α-cristobalite SiO2(101) with 4.9 single silanols per nm², band of the Si-O stretch of OH bonded to Hf and Si (mixed with the motion of the slab's own bonds; one mode per cell) at the reacting site after the step O-HfCl3* + NH3 → O-HfCl2(NH2)* + HCl (earlier: HfCl4 binds at O-H and loses Cl as HCl), 1.6 nm² cell | DFT (PBEsol) (remark: the product may have lower forms) | mean length of the bonds involved in the stretch: 1.680 Å